HSE06+D3(BJ) run on 3R-WS2 in R3m, no. 160, isolated sheet, number of layers: 3 finished: computed min. direct gap = 2.217 eV [experiment: bulk WS2 (3R, R3m): smallest direct gap 2.06 eV (77 K, A exciton transition energy, exciton binding not added)]
DFT (PBEsol) run on V2CoNi2Si4 in I4mm, no. 107 finished: density of electronic states g(E) within roughly 0.2 eV on either side of the Fermi level = 0.606 states/eV per atom, G_H = 54.83 GPa, Young's modulus (Voigt–Reuss–Hill average) = 149.4 GPa, C11 = 279.9 GPa, C12 = 118.6 GPa, C13 = 139.1 GPa
DFT (PBEsol) run on EuVO4 in I4_1/a, no. 88 finished: magnetization M = 1.0 μB/atom
optB88-vdW run on MgNbPt2(110) surface in P4/mmm, no. 123, 8.1 Å thick film finished: E_vac − E_F = 4.7 eV
DFT-LDA run on SrLa2SnO6 in P21/c finished: average electron effective mass = 0.50 m_e
HSE06 hybrid DFT run on MgHf2Ga9 in P4/mmm, no. 123, substitutional Zr impurity at the Hf site, 1 out of 8 finished: density of electronic states g(E) within roughly 0.4 eV on either side of the Fermi level = 0.341 states/eV per atom
r2SCAN meta-GGA run on Sc4InBiN2 in P-6m2, no. 187 finished: density of electronic states g(E) within roughly 0.4 eV on either side of the Fermi level = 0.471 states/eV per atom
DFT-LDA run on Ti3Co2Ga3(10-10) surface in P-62m, no. 189, 5.7 Å thick film (remark: doubtful: it includes the strain energy of another functional's geometry) finished: γ_surf = 2.6 J/m²
r2SCAN meta-GGA run on L12 Ni3Ge, substitutional Sb impurity at the Ni site, 4.17% Sb doping finished: density of electronic states g(E) within roughly 0.4 eV on either side of the Fermi level = 0.616 states/eV per atom
DFT (PBEsol) run on ZrNiAl(10-10) surface in P-62m, no. 189, 17.8 Å thick film finished: computed E_g = 0.0 eV
HSEsol run on Ba3Ga2Ge2(010) surface in Immm, no. 71, 5.0 Å thick film finished: computed E_g = 0.0 eV
r2SCAN meta-GGA run on HfNb2Cr2N5 in R3m, no. 160, substitutional Co impurity at the Cr site (site 1 of 2), 1 out of 8 (remark: doubtful: the cells may differ in a second way, such as a distortion that only some of them made, so their differences needn't come from the stated change) finished: substitutional energy = 0.7 eV
HSE06 hybrid DFT run on Li5CuO4, (100) film, about 10 Å thick (on the ordered crystal's own axes) finished: ionization potential (IP) = 5.3 eV
DFT (PBEsol) run on Zr2Ti2PdAu in I-4m2, no. 119 finished: heat of formation = -0.4 eV/atom
HSE06 hybrid DFT run on Pt3Pd7 in P-1, no. 2, substitutional Cu impurity at the Pd site (site 1 of 4), 1 out of 21 (remark: doubtful: it includes the strain energy of another functional's geometry) finished: substitutional energy = -0.5 eV
r2SCAN meta-GGA run on Ca2Au2PSb in P3m1, no. 156, substitutional Te impurity at the Sb site, 1 out of 9 (remark: doubtful) finished: density of electronic states g(E) within roughly 0.4 eV on either side of the Fermi level = 0.241 states/eV per atom
DFT (PBEsol) run on Sr3Al2Hf3O12 in R3, no. 146, neutral Al monovacancy (site 1 of 2), 40-atom supercell, elemental reference states finished: E_form = 11.5 eV
r2SCAN meta-GGA run on orthorhombic ZnSiN2 in Pna2_1, no. 33, substitutional Fe impurity at the Si site, 1 out of 8 finished: net μ_spin per cell = 4 Bohr magnetons, largest atomic spin magnetic moment = 3.131 Bohr magnetons
r2SCAN+D3(BJ) run on Mg2CdZnSe4 in P3m1 finished: computed widest DOS gap near the Fermi level E_F = 1.875 eV, computed energy separation between the highest filled and lowest empty states = 1.875 eV
TASK run on AlB2N3 in Pm, no. 6, substitutional C impurity at the N site (site 4 of 6), 1 out of 36 finished: computed widest DOS gap near the Fermi level E_F = 2.971 eV, computed energy separation between the highest filled and lowest empty states = 1.081 eV
r2SCAN+D3(BJ)-ATM run on SrGe2O5 in C2/c finished: computed widest DOS gap near the Fermi level E_F = 3.267 eV, computed energy separation between the highest filled and lowest empty states = 3.267 eV
HSEsol run on MgLaNi2Si2 in C2/m, Co substituting for Ni, 1 in 8 finished: density of electronic states g(E) within roughly 0.4 eV on either side of the Fermi level = 0.467 states/eV per atom
r2SCAN meta-GGA run on alpha-NaVO3 in C2/c, F substituting for O (2-fold site), 1 in 24 finished: substitutional energy = 0.6 eV
HSE06 hybrid DFT run on Ba2PdZn3Ga4 in P-4m2, neutral Ga vacancy (site 2 of 3), 30-atom cell finished: density of electronic states g(E) within roughly 0.4 eV on either side of the Fermi level = 0.410 states/eV per atom